Computed values

Calculations on a Mn substitutional on Ga next to a Cd substitutional on Ga (Mn_Ga–Cd_Ga) in gallium nitride (GaN) (charge 0, spin 3/2, about Cs symmetry, nucleus: Cd with 4 N at 2.16 to 2.26 Å, part of the defect, 3.21 Å from the atom with the most spin) with r2SCAN on HSE06 geometries (remark: the isotropic part lacks core polarization) yield an isotropic part of the hyperfine interaction with cadmium-111 of -24.6 MHz and an axial part (A∥ − a_iso)/2 of the cadmium-111 hyperfine interaction of -0.11 MHz. Calculations on a Cd substitutional on Ga (Cd_Ga) in β-Ga2O3 in #12 (charge +1, spin 1, on the Ga site with 6 O at a mean 2.00 Å, about Cs symmetry, nucleus: Cd with 6 O at 2.06 to 2.20 Å, part of the defect, 2.17 Å from the atom with the most spin) with HSE06 (remark: the isotropic part lacks core polarization) yield an isotropic part of the hyperfine interaction with cadmium-111 of 513 MHz and an axial part (A∥ − a_iso)/2 of the cadmium-111 hyperfine interaction of 9.43 MHz. With DD-PBE0 on HSE06 geometries, we obtain for a Cd substitutional on In next to a Cd substitutional on In (Cd_In–Cd_In) in indium phosphide (InP) (charge -1, spin 1/2, about C2v symmetry, nucleus: Cd with 4 P at 2.54 to 2.60 Å, part of the defect, 2.6 Å from the atom with the most spin, mean of 2 alike) (remark: probably depends on the cell's size; the isotropic part lacks core polarization) an isotropic part of the hyperfine interaction with cadmium-111 of 101 MHz and an axial part (A∥ − a_iso)/2 of the cadmium-111 hyperfine interaction of -16.9 MHz.